Calculated properties

At the a mean-field microkinetic model on rev-vdW-DF2 (worse than guessing on published processes) level, thermal atomic layer deposition of ruthenium on Ru(0001) from (2,4-dimethylpentadienyl)(ethylcyclopentadienyl)ruthenium and then CH3CH(CH3)OH (doses: 10 Pa for 2 s then 100 Pa for 10 s, with 5 s purges, dmpd: 2,4-dimethylpentadienyl) (remark: this model missed its lab check; the model has no sink for the precursor's carbon, so any that stays limits growth; no growth of Ru, with solid C favoured; that may be false, as this functional puts deposition too far uphill) shows a net growth per cycle (GPC) of Ru at 100 °C of 0.00 atoms/nm², a net growth per cycle (GPC) of Ru at 200 °C of 0.00 atoms/nm², a net growth per cycle (GPC) of Ru at 300 °C of 0.00 atoms/nm² and a net growth per cycle (GPC) of Ru at 400 °C of 0.00 atoms/nm².